Computed values

We ran rev-vdW-DF2 on ZrTiSn2Te8 [Cm] and found that its energy of mixing from TiSnTe4 and ZrSnTe4 in the Cmc21 structure is 1.553 meV/atom.